| crystal | symmetry | method | frequency of the lowest Γ-point optical mode (negative values denote imaginary frequencies) [cm⁻¹] |
|---|---|---|---|
| Ti6CSb2 | P-62m | SevenNet-l3i5 (machine-learned potential) | 90.26 |